Computed values

Calculations on Ti on Hf's site in monoclinic HfO2 (P21/c) (charge -2, spin 1, about C1 symmetry, nucleus: O with 3 Hf at 2.09 to 2.21 Å and 1 Ti at 2.26 Å, 2.26 Å from the atom with the most spin) with r2SCAN on HSE06 geometries yield a ¹⁷O quadrupolar coupling constant CQ of 0.38 MHz and a Voronoi spin population of the atom of 0.038 electrons.
Calculations on a Cu(Zn) center in wurtzite ZnO (No. 186) (charge 0, spin 1/2, about Cs symmetry, nucleus: O with 3 Zn at 1.96 to 1.98 Å and 1 Cu at 1.99 Å, 1.99 Å from the atom with the most spin, mean of 2 alike) with HSE06 hybrid DFT (remark: its structure isn't quite that of the measured centre; the sign means little, as η is near 1) yield a ¹⁷O quadrupolar coupling constant CQ of -0.55 MHz and a quadrupolar asymmetry parameter ηQ of 0.93.
Calculations on Ge on Si's site next to N on O's site in alpha-quartz SiO2 (P3221) (charge +1, spin 1, about C1 symmetry, nucleus: O with 2 Si at 1.58 to 1.64 Å, 2.67 Å from the atom with the most spin) with r2SCAN on HSE06 geometries yield a ¹⁷O quadrupolar coupling constant CQ of -4.97 MHz and a Voronoi spin population of the atom of 0.036 electrons.
Calculations on a Fe(Zr) center in monoclinic ZrO2 (charge -1, spin 5/2, about C1 symmetry, nucleus: O with 3 Zr at 2.12 to 2.20 Å and 1 Fe at 2.34 Å, 2.34 Å from the atom with the most spin) with r2SCAN on HSE06 geometries yield a ¹⁷O quadrupolar coupling constant CQ of -1.20 MHz and a Voronoi spin population of the atom of 0.047 electrons.
Calculations on a Zn(Ga)-Zn(Ga) pair in InGaZnO4 (No. 10) (Ga and Zn ordered in rows, charge +1, spin 3/2, about Cs symmetry, nucleus: O with 2 Ga at 1.91 to 2.15 Å and 2 Zn at 1.98 to 2.01 Å, 4.32 Å from the atom with the most spin, mean of 2 alike) with DD-PBE0 on HSE06 geometries (remark: the sign means little, as η is near 1) yield a ¹⁷O quadrupolar coupling constant CQ of -2.56 MHz.
Calculations on a N(O) center in theta-Al2O3 (No. 12) (charge 0, spin 1/2, on the O site with 3 Al at a mean 1.79 Å, about Cs symmetry, nucleus: O with 3 Al at 1.76 to 1.88 Å, 2.61 Å from the atom with the most spin) with r2SCAN on HSE06 geometries yield a ¹⁷O quadrupolar coupling constant CQ of 2.89 MHz and a Voronoi spin population of the atom of 0.061 electrons.
With r2SCAN on HSE06 geometries, we obtain for an O(i)-Si(In) pair in bixbyite In2O3 (No. 206) (charge 0, spin 1/2, on the In site with 6 O at a mean 2.19 Å, about C1 symmetry, nucleus: O with 1 Si at 1.68 Å and 3 In at 2.15 to 2.36 Å, 4.56 Å from the atom with the most spin) (remark: this charge is never the stable one) a ¹⁷O quadrupolar coupling constant CQ of -2.08 MHz and a Voronoi spin population of the atom of 0.027 electrons.
Calculations on a N(O) center in rutile SnO2 (No. 136) (charge 0, spin 1/2, about C2v symmetry, nucleus: O with 3 Sn at 2.06 to 2.07 Å, 2.93 Å from the atom with the most spin, mean of 4 alike, the lower in isotropic coupling's size of 2 such) with r2SCAN on HSE06 geometries yield a ¹⁷O quadrupolar coupling constant CQ of 6.22 MHz and a Voronoi spin population of the atom of 0.007 electrons.
With DD-PBE0 on HSE06 geometries, we obtain for an Al(Ti) center in rutile (TiO2) (charge 0, spin 1/2, about C1 symmetry, nucleus: O with 2 Ti at 1.92 to 1.94 Å and 1 Al at 1.94 Å, 2.7 Å from the atom with the most spin) (remark: the sign means little, as η is near 1) a ¹⁷O quadrupolar coupling constant CQ of 1.66 MHz.
With PBEsol on HSE06 geometries, we obtain for Fe on Hf's site in HfZrO4 (Pc) (polar orthorhombic phase, Hf and Zr in alternate (001) planes, charge 0, spin 3, about C1 symmetry, nucleus: O with 2 Zr at 2.02 to 2.15 Å and 1 Fe at 2.03 Å, 2.03 Å from the atom with the most spin) (remark: a lower, rearranged state exists; not a gapped ground state in this method; the sign means little, as η is near 1) a ¹⁷O quadrupolar coupling constant CQ of -1.95 MHz.
Calculations on Al on Ti's site in tetragonal SrTiO3 (I4/mcm) (charge 0, spin 1/2, about C1 symmetry, nucleus: O with 1 Al at 1.90 Å, 1 Ti at 1.96 Å and 4 Sr at 2.75 to 2.78 Å, 2.61 Å from the atom with the most spin) with PBEsol on HSE06 geometries (remark: this charge is never the stable one; some of the distortion may be the host's own; the sign means little, as η is near 1) yield a ¹⁷O quadrupolar coupling constant CQ of 1.84 MHz.
With r2SCAN on HSE06 geometries, we obtain for a Vac(O) center in cubic Y2O3 (No. 206) (charge +1, spin 1/2, about C1 symmetry, nucleus: O with 4 Y at 2.21 to 2.37 Å, 2.21 Å from the atom with the most spin) a ¹⁷O quadrupolar coupling constant CQ of 0.93 MHz and a Voronoi spin population of the atom of 0.049 electrons.